Computed values

Q: What does r2SCAN+rVV10 give for Tl2AuCl4 in P4/mmm, No. 123?
A: The mean atoms-in-molecules (AIM) charge on Tl is 0.76 e, the mean atoms-in-molecules (AIM) charge on Au is 0.63 e and the mean atoms-in-molecules (AIM) charge on Cl is -0.54 e.

Q: What does r2SCAN give for ZrTi4Se8 in R-3m, No. 166?
A: The mean atoms-in-molecules (AIM) charge on Zr is 1.94 e, the mean atoms-in-molecules (AIM) charge on Ti is 1.63 e and the mean atoms-in-molecules (AIM) charge on Se is -1.06 e.

Task: estimate the r2SCAN+rVV10 result for La2SbO in P4/nmm, No. 129.
Answer: mean atoms-in-molecules (AIM) charge on La 1.61 e, mean atoms-in-molecules (AIM) charge on Sb -1.80 e and mean atoms-in-molecules (AIM) charge on O -1.41 e

Task: estimate the r2SCAN result for Y2SiS5 in P2_1/c, No. 14.
Answer: mean atoms-in-molecules (AIM) charge on Y 2.06 e, mean atoms-in-molecules (AIM) charge on Si 2.72 e and mean atoms-in-molecules (AIM) charge on S -1.37 e

Task: estimate the r2SCAN result for Ag6ZnSb in P4/mmm, No. 123.
Answer: mean atoms-in-molecules (AIM) charge on Ag -0.05 e, mean atoms-in-molecules (AIM) charge on Zn 0.32 e and mean atoms-in-molecules (AIM) charge on Sb 0.01 e

Q: What does r2SCAN give for Yb2RhOsO6 in C2/m, No. 12?
A: The mean atoms-in-molecules (AIM) charge on Yb is 1.95 e, the mean atoms-in-molecules (AIM) charge on Rh is 1.28 e, the mean atoms-in-molecules (AIM) charge on Os is 1.96 e and the mean atoms-in-molecules (AIM) charge on O is -1.19 e.

Q: What does r2SCAN give for Rh4Zn3Al in P4/mmm, No. 123?
A: The mean atoms-in-molecules (AIM) charge on Rh is -0.87 e, the mean atoms-in-molecules (AIM) charge on Zn is 0.46 e and the mean atoms-in-molecules (AIM) charge on Al is 2.10 e.

Q: What does r2SCAN+rVV10 give for Ga2S3 in Cm?
A: The mean atoms-in-molecules (AIM) charge on Ga is 1.30 e and the mean atoms-in-molecules (AIM) charge on S is -0.87 e.

Task: estimate the r2SCAN result for K2PuZrS4 in P2/m, No. 10.
Answer: mean atoms-in-molecules (AIM) charge on K 0.80 e, mean atoms-in-molecules (AIM) charge on Pu 1.70 e, mean atoms-in-molecules (AIM) charge on Zr 2.05 e and mean atoms-in-molecules (AIM) charge on S -1.34 e

Task: estimate the r2SCAN result for CsTl2TaO4 in Imm2.
Answer: mean atoms-in-molecules (AIM) charge on Cs 0.86 e, mean atoms-in-molecules (AIM) charge on Tl 0.70 e, mean atoms-in-molecules (AIM) charge on Ta 2.75 e and mean atoms-in-molecules (AIM) charge on O -1.25 e

Q: What does r2SCAN give for LaNiIrGe2 in P4/nmm, No. 129?
A: The mean atoms-in-molecules (AIM) charge on La is 1.57 e, the mean atoms-in-molecules (AIM) charge on Ni is -0.51 e, the mean atoms-in-molecules (AIM) charge on Ir is -0.86 e and the mean atoms-in-molecules (AIM) charge on Ge is -0.10 e.

Q: What does r2SCAN+rVV10 give for Cs2Au2UTe4 in C2/m?
A: The mean atoms-in-molecules (AIM) charge on Cs is 0.78 e, the mean atoms-in-molecules (AIM) charge on Au is -0.47 e, the mean atoms-in-molecules (AIM) charge on U is 1.77 e and the mean atoms-in-molecules (AIM) charge on Te is -0.60 e.

Task: estimate the r2SCAN result for BiZrO4 in Cmmm, No. 65.
Answer: mean atoms-in-molecules (AIM) charge on Bi 2.29 e, mean atoms-in-molecules (AIM) charge on Zr 2.69 e and mean atoms-in-molecules (AIM) charge on O -1.25 e

Q: What does r2SCAN give for RbYS4 in P4/nbm, No. 125?
A: The mean atoms-in-molecules (AIM) charge on Rb is 0.83 e, the mean atoms-in-molecules (AIM) charge on Y is 2.00 e and the mean atoms-in-molecules (AIM) charge on S is -0.71 e.

Q: What does r2SCAN+rVV10 give for C11H8ClN3O in P-1, No. 2?
A: The mean atoms-in-molecules (AIM) charge on C is 0.38 e, the mean atoms-in-molecules (AIM) charge on H is 0.14 e, the mean atoms-in-molecules (AIM) charge on O is -1.23 e, the mean atoms-in-molecules (AIM) charge on N is -1.29 e and the mean atoms-in-molecules (AIM) charge on Cl is -0.25 e.

Task: estimate the r2SCAN+rVV10 result for C8H7N3O4 in P-1, No. 2.
Answer: mean atoms-in-molecules (AIM) charge on C 0.78 e, mean atoms-in-molecules (AIM) charge on H 0.39 e, mean atoms-in-molecules (AIM) charge on O -1.25 e and mean atoms-in-molecules (AIM) charge on N -1.33 e

Q: What does r2SCAN+U give for ZnVP2O7 in P-1, No. 2?
A: The mean atoms-in-molecules (AIM) charge on Zn is 1.45 e, the mean atoms-in-molecules (AIM) charge on V is 1.60 e, the mean atoms-in-molecules (AIM) charge on P is 3.88 e and the mean atoms-in-molecules (AIM) charge on O is -1.54 e.

Task: estimate the r2SCAN result for NaGeSbO5 in Pna2_1, No. 33.
Answer: mean atoms-in-molecules (AIM) charge on Na 0.91 e, mean atoms-in-molecules (AIM) charge on Ge 2.49 e, mean atoms-in-molecules (AIM) charge on Sb 3.13 e and mean atoms-in-molecules (AIM) charge on O -1.31 e

Q: What does r2SCAN give for Zn3GaB6PO12 in R3m?
A: The mean atoms-in-molecules (AIM) charge on Zn is 1.15 e, the mean atoms-in-molecules (AIM) charge on Ga is 1.64 e, the mean atoms-in-molecules (AIM) charge on B is 2.45 e, the mean atoms-in-molecules (AIM) charge on P is -0.89 e and the mean atoms-in-molecules (AIM) charge on O is -1.57 e.

Task: estimate the r2SCAN+rVV10 result for C5H7BrO2 in P2_12_12_1, No. 19.
Answer: mean atoms-in-molecules (AIM) charge on C 0.39 e, mean atoms-in-molecules (AIM) charge on H 0.07 e, mean atoms-in-molecules (AIM) charge on O -1.16 e and mean atoms-in-molecules (AIM) charge on Br -0.13 e

Q: What does r2SCAN+rVV10 give for K3Pr2DyTe6 in C2/m, No. 12?
A: The mean atoms-in-molecules (AIM) charge on K is 0.79 e, the mean atoms-in-molecules (AIM) charge on Pr is 1.79 e, the mean atoms-in-molecules (AIM) charge on Dy is 1.80 e and the mean atoms-in-molecules (AIM) charge on Te is -1.29 e.

Task: estimate the r2SCAN+rVV10 result for Sr4MnAs4 in P42/nmc.
Answer: mean atoms-in-molecules (AIM) charge on Sr 1.42 e, mean atoms-in-molecules (AIM) charge on Mn 0.67 e and mean atoms-in-molecules (AIM) charge on As -1.59 e

Q: What does r2SCAN give for Ca2MgPtO6 in P2_1/c, No. 14?
A: The mean atoms-in-molecules (AIM) charge on Ca is 1.61 e, the mean atoms-in-molecules (AIM) charge on Mg is 1.76 e, the mean atoms-in-molecules (AIM) charge on Pt is 1.95 e and the mean atoms-in-molecules (AIM) charge on O is -1.15 e.

Q: What does r2SCAN give for Y2Ni4RuGe3 in P-4m2, No. 115?
A: The mean atoms-in-molecules (AIM) charge on Y is 1.76 e, the mean atoms-in-molecules (AIM) charge on Ni is -0.46 e, the mean atoms-in-molecules (AIM) charge on Ru is -0.42 e and the mean atoms-in-molecules (AIM) charge on Ge is -0.42 e.